{"compound": "CaIrRhSi2", "space_group": "I-4m2", "method": "r2SCAN meta-GGA", "formation enthalpy [eV atom⁻¹]": -1.04}